Calculated properties

At the LAK ΔSCF on r²SCAN geometries level, a Ti atom (bonded to 1 O at 1.92 Å, 4 N at 1.94 to 2.13 Å and 1 F at 2.33 Å; bonded to the added F; in the electrode's outer plane) at F on N's site (in the electrode's outer plane) in a stack of monoclinic HfO2(010) between TiN(001) electrodes with 3.7 more O per nm² (remark: atoms' shifts narrowly missed their lab check; one small model of the interface) shows a ΔEB(Ti 2p) relative to the same atom in the defect-free system of -0.20 eV.